MgO, boron–titanium defect pair (B_Mg–Ti_Mg), charge -1, spin 1, about Cs symmetry, nucleus: O with 1 B at 1.35 Å, 4 Mg at 2.02 to 2.26 Å and 1 Ti at 2.28 Å, 2.28 Å from the atom with the most spin by r2SCAN on HSE06 geometries (remark: in a test radical the isotropic part was over 25% off the all-electron value) -> isotropic ¹⁷O hyperfine coupling a -16.6 MHz, axial ¹⁷O hyperfine coupling b (A∥ = a + 2b) 3.33 MHz
HfZrO4 (space group Pc), gallium–vacancy defect pair (Ga_Hf–v_O), polar orthorhombic phase, Hf and Zr in alternate (001) planes, charge 0, spin 1/2, on the O site with 2 Hf and 1 Zr at a mean 2.11 Å, about C1 symmetry, nucleus: O with 1 Hf at 2.03 Å and 2 Zr at 2.04 to 2.13 Å, 2.75 Å from the atom with the most spin by DD-PBE0 on HSE06 geometries (remark: this charge is never the stable one) -> isotropic ¹⁷O hyperfine coupling a -22.8 MHz, axial ¹⁷O hyperfine coupling b (A∥ = a + 2b) -3.40 MHz, quadrupole coupling eQVzz/h of ¹⁷O -1.04 MHz, net spin on the atom (in its Voronoi cell) 0.042 electrons
α-Al2O3, germanium–zirconium defect pair (Ge_Al–Zr_Al), charge +1, spin 1/2, about C3 symmetry, nucleus: O with 4 Al at 1.86 to 1.98 Å, 4.89 Å from the atom with the most spin, mean of 3 alike by DD-PBE0 on HSE06 geometries (remark: this charge is never the stable one) -> isotropic ¹⁷O hyperfine coupling a -3.31 MHz, axial ¹⁷O hyperfine coupling b (A∥ = a + 2b) -0.83 MHz, quadrupole coupling eQVzz/h of ¹⁷O 2.91 MHz, net spin on the atom (in its Voronoi cell) 0.004 electrons
monoclinic ZrO2 (space group P21/c), nitrogen–strontium defect pair (N_O–Sr_Zr), charge +2, spin 1/2, on the O site with 3 Zr at a mean 2.09 Å, about C1 symmetry, nucleus: O with 1 N at 1.34 Å and 3 Zr at 2.29 to 2.61 Å, 1.34 Å from the atom with the most spin by DD-PBE0 on HSE06 geometries -> isotropic ¹⁷O hyperfine coupling a -20.7 MHz, axial ¹⁷O hyperfine coupling b (A∥ = a + 2b) -33.2 MHz, quadrupole coupling eQVzz/h of ¹⁷O -11.3 MHz, net spin on the atom (in its Voronoi cell) 0.177 electrons
monoclinic HfO2 (space group P21/c), lanthanum–copper defect pair (La_Hf–Cu_i), charge +1, spin 1/2, about C1 symmetry, nucleus: O with 1 Cu at 1.91 Å, 2 Hf at 2.14 to 2.15 Å and 1 La at 2.42 Å, 1.91 Å from the atom with the most spin by DD-PBE0 on HSE06 geometries -> isotropic ¹⁷O hyperfine coupling a -29.0 MHz, axial ¹⁷O hyperfine coupling b (A∥ = a + 2b) -16.9 MHz, net spin on the atom (in its Voronoi cell) 0.094 electrons
bixbyite In2O3 (space group Ia-3), nitrogen–zinc defect pair (N_O–Zn_In), charge -1, spin 1/2, on the In site with 6 O at a mean 2.19 Å, about C1 symmetry, nucleus: O with 4 In at 2.17 to 2.20 Å, 2.8 Å from the atom with the most spin by PBEsol on HSE06 geometries -> isotropic ¹⁷O hyperfine coupling a -8.84 MHz, axial ¹⁷O hyperfine coupling b (A∥ = a + 2b) -6.95 MHz, quadrupole coupling eQVzz/h of ¹⁷O 0.72 MHz, net spin on the atom (in its Voronoi cell) 0.041 electrons
rutile TiO2, aluminum–hydrogen defect pair (Al_Ti–H_i), charge -1, spin 1/2, about C1 symmetry, nucleus: O with 3 Ti at 1.87 to 2.03 Å, 2.03 Å from the atom with the most spin, the lower in isotropic coupling's size of 2 such by DD-PBE0 on HSE06 geometries -> isotropic ¹⁷O hyperfine coupling a 5.09 MHz, axial ¹⁷O hyperfine coupling b (A∥ = a + 2b) -2.45 MHz, net spin on the atom (in its Voronoi cell) 0.013 electrons
HfSiO4 (space group I41/amd), Si on Hf's site next to interstitial H, charge +2, spin 1/2, about C1 symmetry, nucleus: O with 1 Si at 1.61 Å and 2 Hf at 2.11 to 2.26 Å, 2.61 Å from the atom with the most spin by HSE06 hybrid DFT -> isotropic ¹⁷O hyperfine coupling a -2.68 MHz, axial ¹⁷O hyperfine coupling b (A∥ = a + 2b) -7.82 MHz, quadrupole coupling eQVzz/h of ¹⁷O -2.28 MHz, field-gradient asymmetry η 0.77, net spin on the atom (in its Voronoi cell) 0.042 electrons, net s spin on the atom (in its PAW sphere) 0.001 electrons
rutile GeO2, germanium-site osmium, charge 0, spin 1, about D2h symmetry, nucleus: O with 2 Ge at 1.86 to 1.89 Å and 1 Os at 1.97 Å, 1.97 Å from the atom with the most spin, mean of 4 alike by DD-PBE0 on HSE06 geometries -> isotropic ¹⁷O hyperfine coupling a -2.99 MHz, axial ¹⁷O hyperfine coupling b (A∥ = a + 2b) -6.76 MHz, quadrupole coupling eQVzz/h of ¹⁷O 6.66 MHz, net spin on the atom (in its Voronoi cell) 0.079 electrons
monoclinic Ga2O3, iron–zirconium defect pair (Fe_Ga–Zr_Ga), charge +1, spin 5/2, on the Ga site with 6 O at a mean 2.00 Å and the Ga site with 6 O at a mean 2.00 Å, about C1 symmetry, nucleus: O with 2 Ga at 1.84 Å and 1 Fe at 1.96 Å, 1.96 Å from the atom with the most spin by HSE06 hybrid DFT -> isotropic ¹⁷O hyperfine coupling a -15.6 MHz, axial ¹⁷O hyperfine coupling b (A∥ = a + 2b) -1.83 MHz, quadrupole coupling eQVzz/h of ¹⁷O 6.00 MHz, field-gradient asymmetry η 0.15, net spin on the atom (in its Voronoi cell) 0.111 electrons, net s spin on the atom (in its PAW sphere) 0.009 electrons
hexagonal La2O3 (space group P-3m1), hafnium–vacancy defect pair (Hf_La–v_O), charge 0, spin 1/2, on the O site with 4 La at a mean 2.39 Å, about Cs symmetry, nucleus: O with 1 Hf at 2.04 Å and 3 La at 2.38 to 2.47 Å, 2.45 Å from the atom with the most spin, mean of 2 alike by HSE06 hybrid DFT (remark: this charge is never the stable one) -> isotropic ¹⁷O hyperfine coupling a -1.46 MHz, axial ¹⁷O hyperfine coupling b (A∥ = a + 2b) -3.73 MHz, net spin on the atom (in its Voronoi cell) 0.048 electrons, net p spin on the atom (in its PAW sphere) 0.014 electrons